DFT results

Task: estimate the WC result for intermetallic SrMg$_{2}$Sn$_{2}$ (I4/mmm).
Answer: electronic DOS in a window of about ±0.2 eV centered on the Fermi energy 0.366 states/eV per atom

Task: estimate the PBEsol result for the cobalt iridium silicide Co$_{2}$IrSi$_{3}$ (P4/mmm).
Answer: elastic tensor component C$_{33}$ 293.6 GPa, elastic tensor component C$_{44}$ 65.35 GPa, polycrystalline Poisson's ratio ν (Hill average) 0.394, longitudinal wave velocity of the polycrystalline aggregate 5.767 km/s, S-wave velocity of the polycrystalline material 2.415 km/s and elastic Debye temperature θ$_{D}$ 362.3 K

Q: What does r2SCAN give for MgZrRuRh (F-43m)?
A: The electronic DOS in a window of about ±0.2 eV centered on the Fermi energy is 0.569 states/eV per atom, the average electron speed at the Fermi level is 5.469 10⁵ m/s, the direction-averaged Drude plasma frequency is 5.569 eV and the ⟨ρλ⟩ (orientational average) is 9.482 10⁻¹⁶ Ω m².

Q: What does mBEEF give for As$_{2}$Cr$_{3}$O$_{2}$Sr$_{2}$ (I$\bar{4}$m2) (at 4 GPa)?
A: The volume per atom is 16 Å³/atom.

Task: estimate the r2SCAN+rVV10 result for NiCu (Pmma).
Answer: volume per atom 11 Å³/atom

Task: estimate the SOGGA result for BaHO$_{2}$V (P4/mmm).
Answer: magnetic moment 0.4 μB per atom

Task: estimate the HSE06 result for F$_{3}$Na$_{3}$O$_{3}$Te (R3) (at 3 GPa).
Answer: calculated min. direct gap 4.855 eV

Task: estimate the rVV10 result for the hafnium titanium niobium selenide HfTiNb$_{2}$Se$_{8}$ (C2/m).
Answer: K$_{0}$ 41 GPa

Task: estimate the G0W0+BSE result for the lithium magnesium iodide Li$_{2}$MgI$_{4}$ (C2/m).
Answer: index of refraction n at a wavelength of 589 nm accounting for electron-hole attraction 1.993

Q: What does r2SCAN give for L12 NbRu$_{3}$ (Pm$\bar{3}$m) (-0.8% isotropic strain within the (111) plane)?
A: The volume per atom is 14 Å³/atom.

Q: What does MN15-L give for Ba2CdCaSe4 (P2/m) (on the lattice of Ba2SrCaSe4)?
A: The calculated band gap is 1.9 eV.

Task: estimate the r2SCAN result for intermetallic MnRhPtZn (F$\bar{4}$3m).
Answer: minimum optical phonon frequency ω$_{min}$ at the Γ point (imaginary modes negative) 153.5 cm-1

Q: What does LDA give for the hafnium tantalum niobium carbide HfTaNbC$_{2}$ (Imm2) (+2% isotropic strain within the (001) plane)?
A: The calculated band gap is 0.0 eV.

Task: estimate the r2SCAN result for C$_{4}$KN$_{4}$Na$_{3}$ (Pm).
Answer: average distance between K and its 4 nearest neighbours 2.812 angstrom and average distance between Na and its 4 nearest neighbours 2.464 angstrom

Q: What does PBEsol give for intermetallic Fe$_{4}$Pd$_{5}$ (I4/mmm)?
A: The unit-cell edge length a is 7.967 angstrom, the unit cell dimension c is 3.794 angstrom, the density ρ is 10.42 g/cc and the average distance from each atom to its closest neighbor is 2.589 angstrom.

Task: estimate the HSE06 result for CdMgS$_{3}$SeZn$_{2}$ (Cm).
Answer: formation enthalpy -1.0 eV atom⁻¹

Q: What does PBEsol give for Nb3VZn2C2 (P3m1)?
A: The volume per atom is 14 Å³/atom.

Task: estimate the r2SCAN+rVV10 result for the rhodium nickel aluminum germanide Rh$_{2}$Ni$_{4}$AlGe$_{5}$ (I4/mmm).
Answer: formation enthalpy -0.2 eV atom⁻¹

Q: What does LDA (VWN) give for Ta2WMo (Fm-3m) (remark: doubtful)?
A: The electronic DOS in a window of about ±0.2 eV centered on the Fermi energy is 0.700 states/eV per atom and the average electron speed at the Fermi level is 6.869 10⁵ m/s.

Q: What does PBEsol give for the scandium rhodium germanide Sc$_{2}$Rh$_{3}$Ge (R$\bar{3}$m)?
A: The electronic DOS in a window of about ±0.2 eV centered on the Fermi energy is 0.633 states/eV per atom, the Hill-averaged shear modulus G$_{H}$ is 69.90 GPa, the Hill-averaged Young's modulus is 184.9 GPa, the elastic tensor component C$_{11}$ is 290.5 GPa, the elastic tensor component C$_{12}$ is 92.60 GPa and the elastic tensor component C$_{13}$ is 122.5 GPa.

Task: estimate the AM05 result for Ge$_{5}$Sb$_{3}$ (Pm$\bar{3}$m).
Answer: formation enthalpy 0.2 eV atom⁻¹

Task: estimate the PBEsol result for AlGa$_{2}$P$_{2}$Sb (Cm) (remark: doubtful).
Answer: directionally averaged hole effective mass (harmonic mean) 0.183 m₀

Q: What does SevenNet-l3i5 (machine-learned potential) give for Rb2BaSrSb2 (P-4m2)?
A: The elastic tensor component C$_{44}$ is 3.67 GPa, the polycrystalline Poisson's ratio ν (Hill average) is 0.357, the longitudinal wave velocity of the polycrystalline aggregate is 2.528 km/s, the S-wave velocity of the polycrystalline material is 1.193 km/s and the elastic Debye temperature θ$_{D}$ is 109.3 K.

Q: What does HSE06 give for Ag$_{4}$BrCl$_{3}$ (I$\bar{4}$2m) (-1.5% [001] uniaxial strain)?
A: The calculated min. direct gap is 2.623 eV.